First-principles data

| formula | space group | method | result |
|---|---|---|---|
| In2AuLa5 | No. 55 | DFT (r2SCAN) | unscreened Drude plasma frequency ħω_p 1.87 eV; lowest of the three principal unscreened plasma energies 1.70 eV; energy of the lowest plasmon mode 11.31 eV; −ε′/ε″ (633 nm) 0.36; solar absorptance of an opaque sample 39 %; light transmittance τv of a 10 nm layer 28 % |
| GaMg2Li | No. 225 | DFT (r2SCAN) | unscreened Drude plasma frequency ħω_p 3.79 eV; energy of the lowest plasmon mode 12.21 eV; solar absorptance of an opaque sample 35 %; light transmittance τv of a 10 nm layer 5 %; average interband ε₂ between 800 and 2500 nm 14 |
| LaIrSb | P-62m | DFT (r2SCAN) | unscreened Drude plasma frequency ħω_p 2.02 eV; lowest of the three principal unscreened plasma energies 1.69 eV; energy of the lowest plasmon mode 14.09 eV; solar absorptance of an opaque sample 52 %; light transmittance τv of a 10 nm layer 24 %; bandwidth of hyperbolic dispersion 0.00 eV |
| Zn2Ag | No. 12 | DFT (r2SCAN) | unscreened Drude plasma frequency ħω_p 8.61 eV; lowest of the three principal unscreened plasma energies 8.05 eV; energy of the lowest plasmon mode 9.99 eV; −ε′/ε″ (633 nm) 0.62; solar absorptance of an opaque sample 21 %; light transmittance τv of a 10 nm layer 21 % |
| BaYS2 | R-3m | r2SCAN+rVV10 | unscreened Drude plasma frequency ħω_p 4.54 eV; energy of the lowest plasmon mode 2.08 eV; transparency window width above the plasmon energy 1.58 eV; −ε′/ε″ (633 nm) 0.97; solar absorptance of an opaque sample 45 %; light transmittance τv of a 10 nm layer 93 % |
| Ta3TiCa3N8 | No. 166 | DFT (r2SCAN) | unscreened Drude plasma frequency ħω_p 3.09 eV; lowest of the three principal unscreened plasma energies 2.86 eV; energy of the lowest plasmon mode 1.18 eV; transparency window width above the plasmon energy 0.91 eV; solar absorptance of an opaque sample 68 %; light transmittance τv of a 10 nm layer 63 % |
| VTaGe | No. 189 | DFT (r2SCAN) | unscreened Drude plasma frequency ħω_p 1.78 eV; lowest of the three principal unscreened plasma energies 1.72 eV; energy of the lowest plasmon mode 20.53 eV; solar absorptance of an opaque sample 44 %; light transmittance τv of a 10 nm layer 15 %; bandwidth of hyperbolic dispersion 0.00 eV |
| Cu9Mg2Ca | No. 166 | DFT (r2SCAN) | unscreened Drude plasma frequency ħω_p 5.60 eV; lowest of the three principal unscreened plasma energies 4.88 eV; energy of the lowest plasmon mode 8.83 eV; −ε′/ε″ (633 nm) 1.6; solar absorptance of an opaque sample 21 %; light transmittance τv of a 10 nm layer 38 % |
| NaSrB12 | Fm-3m | DFT (r2SCAN) | unscreened Drude plasma frequency ħω_p 3.87 eV; energy of the lowest plasmon mode 1.67 eV; transparency window width above the plasmon energy 1.22 eV; solar absorptance of an opaque sample 59 %; light transmittance τv of a 10 nm layer 94 %; average interband ε₂ between 800 and 2500 nm 5.2 |
| Al2Pd3NiHf2 | No. 156 | DFT (r2SCAN) | unscreened Drude plasma frequency ħω_p 4.46 eV; lowest of the three principal unscreened plasma energies 3.18 eV; energy of the lowest plasmon mode 14.25 eV; solar absorptance of an opaque sample 48 %; light transmittance τv of a 10 nm layer 37 %; bandwidth of hyperbolic dispersion 0.00 eV |
| Sn4Zn3AgLa2 | No. 115 | DFT (r2SCAN) | unscreened Drude plasma frequency ħω_p 4.15 eV; lowest of the three principal unscreened plasma energies 1.60 eV; energy of the lowest plasmon mode 12.52 eV; −ε′/ε″ (633 nm) 0.06; solar absorptance of an opaque sample 38 %; light transmittance τv of a 10 nm layer 18 % |
| ZnRh3Mg2 | No. 65 | DFT (r2SCAN) | unscreened Drude plasma frequency ħω_p 6.55 eV; lowest of the three principal unscreened plasma energies 6.27 eV; energy of the lowest plasmon mode 15.57 eV; −ε′/ε″ (633 nm) 0.41; solar absorptance of an opaque sample 32 %; light transmittance τv of a 10 nm layer 36 % |
| γ-Ni31Si12 | - | DFT (r2SCAN) | unscreened Drude plasma frequency ħω_p 1.95 eV; lowest of the three principal unscreened plasma energies 1.79 eV; −ε′/ε″ (633 nm) 0.35; solar absorptance of an opaque sample 39 %; light transmittance τv of a 10 nm layer 30 %; average interband ε₂ between 800 and 2500 nm 46 |
| In5Ru2Zr4 | No. 10 | DFT (r2SCAN) | unscreened Drude plasma frequency ħω_p 3.02 eV; lowest of the three principal unscreened plasma energies 2.43 eV; energy of the lowest plasmon mode 13.96 eV; solar absorptance of an opaque sample 42 %; light transmittance τv of a 10 nm layer 21 %; bandwidth of hyperbolic dispersion 0.00 eV |
| Ga2Co | No. 70 | DFT (r2SCAN) | unscreened Drude plasma frequency ħω_p 3.90 eV; lowest of the three principal unscreened plasma energies 3.32 eV; energy of the lowest plasmon mode 15.70 eV; solar absorptance of an opaque sample 48 %; light transmittance τv of a 10 nm layer 36 %; bandwidth of hyperbolic dispersion 0.00 eV |
| InAgZr | No. 194 | DFT (r2SCAN) | unscreened Drude plasma frequency ħω_p 4.47 eV; lowest of the three principal unscreened plasma energies 2.76 eV; energy of the lowest plasmon mode 13.22 eV; −ε′/ε″ (633 nm) 0.15; solar absorptance of an opaque sample 45 %; light transmittance τv of a 10 nm layer 31 % |